Computed values

| crystal | symmetry | case | method | remark | result |
|---|---|---|---|---|---|
| Fr5Br4I | Immm | (100) surface, 10.5 Å film | r2SCAN | - | calculated minimum direct energy gap 3.843 eV |
| HfPdBi | P-62m | - | r2SCAN | - | cell volume per atom 20.8 Å³ per atom |
| PtCoMn₄ | P2₁/m | - | HSE06 | - | net magnetic moment μ 3.19 μ_B/atom |
| NbTi₃O₈ | C2/m | neutral native O interstitial (Oᵢ), 36-atom supercell, referenced to the pure elements | r2SCAN | - | energy of formation -1.08 eV |
| Au₂Al | Fm-3m | - | PET-OMAD-S (machine-learned potential) | - | cell volume per atom 18.0 Å³ per atom |
| La2HfO5 | Cmcm | - | HSE06 | - | cell parameter a 4.194 Å; lattice constant b 11.97 Å; unit-cell parameter c 11.15 Å |
| GdCd₃ | P6₃/mmc | - | r2SCAN | - | D(E) averaged from about 0.4 eV below to about 0.4 eV above E_F 0.524 states/eV per atom; spin polarization near E_F -8.86 %; maximum site-projected spin moment 7.278 Bohr magnetons |
| CaYSeS (11-20) surface | R3m | thickness t = 9.9 Å | HSE06 | doubtful: it includes the strain energy of another functional's geometry | surface energy σ 0.95 J m-2 |
| Ba₃Hf₃As₂P₄ | P-1 | - | MS0 | doubtful: it includes the strain energy of another functional's geometry | E_mix (ref. BaHfAs₂ and BaHfP₂, both R-3m) 2.138 meV/atom |
| CuIn2Se3Cl | P1 | - | r2SCAN | - | calculated largest energy gap near the Fermi level 0.932 eV; calculated HOMO-LUMO gap 0.932 eV |
| In₂Ga₅P₇ | Cm | substitutional Hf on the In site (Hf(In)) (site 2 of 2), substitution level 1/4 | SevenNet-l3i5 (machine-learned potential) | - | substitution energy E_sub -0.63 eV |
| V₂Sn (100) surface | I4/mmm | thickness t = 6.5 Å | HSE06 | doubtful: it includes the strain energy of another functional's geometry | surface energy σ 2.01 J m-2 |
| Pt₅Ag₄ (100) surface | I4/mmm | thickness t = 8.5 Å | EAM (force field) | - | surface energy σ 1.80 J m-2 |
| Li4Nb4SO7 | Cm | - | MACE-MPA-0+D3(BJ) (machine-learned potential) | - | incompressibility 152 GPa |
| VAl₅ | - | thin (10-10)-oriented layer, t_film ≈ 13 Å, surface ∥ parent {11-20}_hex, Tl replacing the outermost Al | r2SCAN | doubtful | work function Φ 3.88 eV |
| Ru₂PtCuAl₂ | Cmmm | - | HISS+SOC | - | D(E) averaged from about 0.2 eV below to about 0.2 eV above E_F 0.458 states/eV per atom |
| KCdCO₃F | P-6c2 | substitutional N on the O site (N(O)), substitution level 1/18 | LDA | doubtful: it includes the strain energy of another functional's geometry | substitution energy E_sub 4.43 eV |
| La3Co2Si2N3 | I4/mmm | (100) surface, 3.8 Å film | PBEsol | - | surface energy σ 1.47 J m-2 |
| ZrCrGe | P31m | - | PBEsol+DMFT | - | largest long-lived d-shell local moment in the paramagnetic state 2.254 Bohr magnetons; maximum equal-time d-shell moment 2.950 Bohr magnetons |
| MnCu₂Zn₆ (010) surface | C2/m | thickness t = 7.6 Å | r2SCAN | not the ground state | net magnetic moment μ 0.41 μ_B/atom |
| beta-zinc tetraborate | - | - | HSE06 | - | calculated largest energy gap near the Fermi level 7.719 eV; calculated HOMO-LUMO gap 7.719 eV |
| NiCo₂Se₄ (010) surface | C2/m | thickness t = 8.9 Å | optPBE-vdW | - | calculated energy band gap 0.00 eV |
| Nb2W2Mo | Fmm2 | (110) surface, 9.1 Å film | HSE06 | - | D(E) averaged from about 0.2 eV below to about 0.2 eV above E_F 0.601 states/eV per atom |
| LaPt2Zn4 | P42/mnm | neutral Ar interstitial, 28-atom cell, from the pure elements | HSE06 | doubtful: it includes the strain energy of another functional's geometry | energy of formation 5.69 eV |
| Hf₂VC₃ (110) surface | I4/mmm | thickness t = 9.0 Å | PBEsol | - | surface energy σ 1.50 J m-2 |
| InGa₅Te₄S₂ | Cm | - | r²SCAN+D3(BJ) | - | cell volume per atom 28.6 Å³ per atom |
| LaY₃Pd₁₂ | P4/mmm | neutral native Pd interstitial (Pdᵢ), 32 atoms per supercell | LDA | - | D(E) averaged from about 0.4 eV below to about 0.4 eV above E_F 0.496 states/eV per atom |
| Sn₃SeTe₂ | P-3m1 | substitutional Cl on the Se site (Cl(Se)), substitution level 1/4 | MS-PBEl | doubtful: the moment doesn't fit the electron count, so bands are partly filled on this k-mesh | total magnetic moment per cell 0.554 Bohr magnetons; maximum site-projected spin moment 0.027 Bohr magnetons |
| RhGe₄ (10-10) surface | P3₁21 | thickness t = 8.9 Å | HSE06 | doubtful: it includes the strain energy of another functional's geometry | surface energy σ 1.09 J m-2 |
| Sn₂Ge₃Se₂Te₃ (11-20) surface | R3m | thickness t = 6.3 Å | rMS-RPBEl | - | electron affinity 4.08 eV |
| Hf₃IrAl₃Si₂ | P31m | substitutional Sb on the Si site (Sb(Si)), substitution level 1/6 | HSE12s | - | D(E) averaged from about 0.4 eV below to about 0.4 eV above E_F 0.526 states/eV per atom |
| HfZr2C3 | I4/mmm | (110) surface, 9.3 Å film | r²SCAN+D3(BJ)+SOC | - | work function Φ 3.93 eV |